a (11-20)-oriented L11 CuNi surface (thickness t = 6.2 Å) was studied in LDA, where its work function equals 4.85 eV.
Within PBEsol, a (11-20)-oriented WSiC2 surface (P6_3mc, no. 186) (thickness t = 6.2 Å) is found to have a work function of 4.85 eV.
Within PBE, a (1 0 0)-oriented ZrTa5C6 surface (C2/m, no. 12) (thickness t = 9.6 Å) is found to have a work function of 4.07 eV.
Within PBE, the (11-20) surface of TlBi2 (P6/mmm) (5.8 Å film) is found to have a work function of 3.69 eV.
Within PBE, a (1 0 0)-oriented CrB-type yttrium monosilicide surface (Cmcm, no. 63) (thickness t = 6.4 Å) is found to have a work function of 3.72 eV.
As on the Te site (As_{Te}) (site 1 of 3) in a sheet of Hf2ZrSe3Te3 (11.1% As doping) was studied in PBE, where its work function equals 5.08 eV.
The (110) surface of TiMo4 (I4/m) (15.0 Å film) was studied in LDA, where its work function equals 3.73 eV.
The (010) surface of ZrTiGe2 (Amm2) (7.7 Å film) was studied in PBEsol, where its work function equals 3.80 eV.
The (010) surface of CoAs (Pnma) (3.5 Å film) was studied in r2SCAN+rVV10 (remark: doubtful), where its work function equals 5.08 eV.
a (1 1 0)-oriented WAs surface (I4_1md, no. 109) (thickness t = 4.7 Å) was studied in AM05, where its work function equals 4.60 eV.
Within r2SCAN, a (10-10)-oriented Zr2TaC3 surface (P-3m1, no. 164) (thickness t = 5.6 Å) is found to have a work function of 3.50 eV.
a (0 0 1)-oriented Ti2NbN3 surface (I4/mmm, no. 139) (thickness t = 6.4 Å) was studied in PBEsol, where its work function equals 3.16 eV.
a (1 0 0)-oriented HfW surface (Cmmm, no. 65) (thickness t = 6.7 Å) was studied in PBE, where its work function equals 3.60 eV.
Within PBE, a (0 1 0)-oriented YHfCoNi surface (Pmc2_1, no. 26) (thickness t = 5.1 Å) is found to have a work function of 3.02 eV.
The (11-20) surface of Ti3NbCN3 (R3m) (7.6 Å film) was studied in PBEsol, where its work function equals 3.39 eV.
Within rev-vdW-DF2, a thin (110)-oriented layer of ruthenium monoaluminide (film thickness ~12 Å) is found to have a work function of 5.04 eV.
a (0001)-oriented LiAg2 surface (P-3m1, no. 164) (thickness t = 13.7 Å) was studied in PBEsol, where its work function equals 4.13 eV.
Within r2SCAN, a (0 0 1)-oriented MoGeSi surface (Cmcm, no. 63) (thickness t = 4.6 Å) is found to have a work function of 4.36 eV.
a (0 0 1)-oriented Hf2ZrCN2 surface (I4/mmm, no. 139) (thickness t = 6.9 Å) was studied in PBE, where its work function equals 2.46 eV.
a (10-10)-oriented Li3YBi2 surface (P-3m1, no. 164) (thickness t = 16.1 Å) was studied in PBEsol, where its work function equals 3.64 eV.
The (100) surface of PdNiGeSi (Pmn21) (3.4 Å film) was studied in AM05, where its work function equals 4.55 eV.
Within WC, a thin (110)-oriented layer of molybdenum (approx. thickness 9 Å, W instead of the outermost Mo) is found to have a work function of 4.93 eV.
Within PBEsol, a (0 0 1)-oriented PdNiGe surface (P4/nmm, no. 129) (thickness t = 6.3 Å) is found to have a work function of 4.51 eV.
Within r2SCAN, a (0001) film of TaGe2 (about 9 Å thick, with Si for the outermost Ge) is found to have a work function of 4.48 eV.